Computed values

| Compound | Symmetry | Functional | Result | lab value |
|---|---|---|---|---|
| LiSr₂PdH₅ | Pmmm, orthorhombic | phonons alone in r2SCAN, at 300 K | r2SCAN electron mean free path at room temperature 5.3 nm | - |
| TaF5 | C2/m | hybrid DFT (HSE06) | volume 18.6 Å^3/atom | - |
| RbBF₄ | F4̄3m, cubic | r2SCAN, of the electrons alone, at long wavelengths | refractive index n 1.324; Δn 0.000 | RbBF4 (Pnma): refractive index 1.333 (at 589 nm) |
| B2 MgRh | - | isotropic Eliashberg theory in PBEsol | isotropic Eliashberg Tc 0.0 K | - |